First-principles data

crystal & case & theory & remark & log10(R_Pt(111)/R_SiO$_{2}$) for uptake at 150 °C \\
\hline
clean Pt(111) surface versus an a-SiO$_{2}$ surface with 4.1 OH groups per nm² & initial uptake of tricarbonyl(trimethylenemethane)ruthenium after the inhibitor aniline (100 Pa; a layer with a one-molecule gap in each cell wherever it stays), precursor at 10 Pa & transition-state theory on r2SCAN+rVV10 (no better than guessing on published processes) & this method missed its lab check on sticking probabilities; first steps on ideal surfaces, not a film's selectivity; one patch of a glass that a learned potential made; the reference surface relaxed to a lower form; the slab has a lower form; this approach missed its lab check on selectivity & 7.6 \\